- Al₀.₇₅Sc₀.₂₅N in the flat-layer P6_3/mmc-type hexagonal structure (planarity imposed), cation sites 6.25% occupied by Si and 2.08% vacant for charge neutrality, clamped to the wurtzite phase's (0001) plane at +1% biaxial strain, one quasi-random Al32Sc12Si3N48 cell: HSE06 on r2SCAN+rVV10 geometries (remark: not checked against measurements) energy relative to the wurtzite film 224.9 meV per formula unit
- AlN in the flat-layer P6_3/mmc-type hexagonal structure (planarity imposed), cation sites 6.25% occupied by Zr and 2.08% vacant for charge neutrality, clamped to the wurtzite phase's (0001) plane at -1% biaxial strain, one quasi-random Al44Zr3N48 cell: HSE06 on r2SCAN+rVV10 geometries (remark: not checked against measurements) energy relative to the wurtzite film 391.5 meV per formula unit
- layered hexagonal (held flat) GaN with Zn on 8.33% of the cation sites and Ti on 8.33% of the cation sites, clamped to the wurtzite phase's (0001) plane at 0% biaxial strain, one quasi-random Ga40Zn4Ti4N48 cell: HSE06 on r2SCAN+rVV10 geometries (remark: not checked against measurements) energy relative to the wurtzite film 471.7 meV per formula unit
- Zn-Zr co-doped h-BN-like AlN (8.33% Zn, 8.33% Zr of cation sites), constrained to be planar, clamped to the wurtzite phase's (0001) plane at +1% biaxial strain, one quasi-random Al40Zn4Zr4N48 cell: r2SCAN+rVV10 (remark: not checked against measurements) energy relative to the wurtzite film 291.1 meV per formula unit
- Ca-Hf co-doped h-BN-like GaN (8.33% Ca, 8.33% Hf of cation sites), constrained to be planar, clamped to the wurtzite phase's (0001) plane at 0% biaxial strain, one quasi-random Ga40Ca4Hf4N48 cell: DFT-LDA (remark: not checked against measurements) energy relative to the wurtzite film 433.0 meV per formula unit
- layered hexagonal AlN doped with 8.33 cat% Y, held flat, clamped to the wurtzite phase's (0001) plane at 0% biaxial strain, one quasi-random Al44Y4N48 cell: r2SCAN meta-GGA (remark: not checked against measurements) energy relative to the wurtzite film 412.1 meV per formula unit